First-principles data

compound & case & theory & remark & result \\
\hline
transition state of the gas-phase ligand exchange Si(CH3)3(N(CH3)2) + SiCl(CH3)3 → SiCl(CH3)2(N(CH3)2) + Si(CH3)4 & step 2 of the 2-step singlet mechanism & ωB97X-D3(BJ) & - & Si-C internuclear distance for the bond formed in going from reactants to products 1.91 Å; Si-C Mayer bond order (bond formed by the reaction) 0.95 \\
SiH$_2$I$_2$* → SiHI$_2$* + H* on Ru/Si-terminated RuSi(110) (CsCl-type) with 7.2 Cl per nm² already adsorbed & in-plane cell area 0.97 nm² & r2SCAN+rVV10//rev-vdW-DF2 & the same calculation in rev-vdW-DF2 missed its lab check on clean surfaces' barriers; the surface itself rearranges; the layer rearranges into a higher form than its reference, and a lower one may exist; any barrier to entering the layer is left out & E$_{TS}$ relative to the gas-phase reactant 0.19 eV \\
fluorinated bixbyite Y2O3(111), with 9.3 F per nm² & etch step *YF3 + HF(g) → *YF3-F + H (on 1 O), where F is shared with Y (HF splitting its H-F bond), 1.94 nm² cell & HSE06-D3(BJ)//r2SCAN+rVV10 & one edge is a state of the slab's back; the surface has many forms, and lower ones may exist & calculated HOMO–LUMO gap of the thin slab before the step, including surface states 4.44 eV; position of the slab's highest filled level prior to reaction, with the vacuum level set to zero -6.30 eV; slab LUMO energy vs. vacuum before the reaction step -1.87 eV; calculated thin-slab band gap including surface states at the transition state 4.45 eV; calculated electronic gap of the thin slab model with surface-bound products, counting surface states 4.45 eV \\
ZnO & Rh$_{Zn}$, charge +1, spin 1, about C3v symmetry, nucleus: Zn with 4 O at 1.94 to 2.01 Å, 2.99 Å from the atom with the most spin, mean of 3 alike & PBEsol on HSE06 geometries & - & ⁶⁷Zn quadrupolar coupling constant C$_Q$ 20.2 MHz; spin-up minus spin-down electron count in the atom's Voronoi cell 0.001 electrons \\